When the N-Y pair (N(O)–Y(Hf)) in monoclinic HfO₂ (charge -1, spin 1/2, on the O site with 4 Hf at a mean 2.20 Å, about C1 symmetry, nucleus: Hf with 6 O at 2.04 to 2.30 Å and 1 N at 2.15 Å, 2.15 Å from the atom with the most spin) is calculated with HSE06 (remark: this charge is never the stable one; the isotropic part lacks core polarization), the hafnium-177 hyperfine interaction tensor eigenvalue closest to zero is -15.0 MHz, the ¹⁷⁷Hf A-tensor eigenvalue of intermediate magnitude is -16.9 MHz and the principal component of A(¹⁷⁷Hf) with the largest absolute value is -18.6 MHz.

We ran RPBE//r2SCAN+rVV10 on the ligand transfer F* + BI3 → I* + BFI2, which hands I to a top Si atom (originally bonded to 3 O and 1 F) on α-cristobalite SiO₂(101) with an F coverage of 4.9 nm⁻² (cell area 1.63 nm²) (remark: not checked against measurements) and found that its pre-reaction adsorption energy, negative for a bound state is 0.28 eV, its E_rxn, isolated reactants to isolated products is 0.05 eV, its reaction energy from the separated reactants to the adsorbed products, before desorption is 0.30 eV and its desorption energy of the gaseous reaction product is -0.24 eV.